DFT results

We ran DFT (r2SCAN) on a (10-17)-oriented surface of rhombohedral Gd4HfN5 [R-3m] and found that its work function φ is 2.53 eV. When a (211)-oriented surface of cubic La4Mg6IrSn6 [Im-3m] is calculated with DFT (r2SCAN), the work function φ is 3.59 eV. We ran DFT (r2SCAN) on a (110)-oriented surface of orthorhombic Ni3Rh2 [Immm] and found that its work function φ is 4.94 eV. We ran DFT (PBEsol) on the (001) surface of ScTi5N3 [C2/m] and found that its work function φ is 3.37 eV. When the (100) surface of TcGe [P213] is calculated with DFT (r2SCAN), the work function φ is 4.48 eV. When a (131)-oriented surface of orthorhombic TiTaB3 [Cmcm] is calculated with DFT (PBEsol), the work function φ is 4.47 eV. When a (100)-oriented surface of tetragonal Ag5Ga6O12 [I-4] is calculated with DFT (r2SCAN), the work function φ is 6.09 eV. We ran DFT (r2SCAN) on a (201)-oriented surface of orthorhombic Zr3RuOs2B3 [Pmma] and found that its work function φ is 4.22 eV. We ran r2SCAN+rVV10 on a (21-30)-oriented surface of hexagonal CsHf3Te3 [P63/m] and found that its work function φ is 3.42 eV. When the (100) surface of Dy6Co2Ga [Immm] is calculated with DFT (r2SCAN), the work function φ is 2.86 eV. We ran DFT (r2SCAN) on a (221)-oriented surface of L12 LaSn3 and found that its work function φ is 3.63 eV. We ran DFT (r2SCAN) on a (001)-oriented surface of orthorhombic Sc3Ni2Ga9 [Immm] (no spin) and found that its work function φ is 3.90 eV. We ran DFT (r2SCAN) on a (001)-oriented surface of monoclinic Cr3Nb9S16 [C2/m] and found that its work function φ is 3.55 eV. We ran DFT (r2SCAN) on a (100)-oriented surface of monoclinic CsRuIr2As3 [P21/m] and found that its work function φ is 2.96 eV. When a (041)-oriented surface of orthorhombic Co2AlB2 [Cmmm] is calculated with DFT (r2SCAN), the work function φ is 4.90 eV. We ran r2SCAN+rVV10 on the (101) surface of Pt2Si [I4/mmm] and found that its work function φ is 5.01 eV. When Pt2Si (I4/mmm) is measured, the work function is 5.6 eV.